First-principles data

| Crystal | Symmetry | Case | Method | Remark | m_e* [mₑ] |
|---|---|---|---|---|---|
| HfTeHI | R3m | two-dimensional crystal, 2-layer-thick film | r2SCAN+D3(BJ) | - | 1.31 |
| CaMnOS | Cmc21 | - | DFT-PBEsol | not the ground state | 1.84 |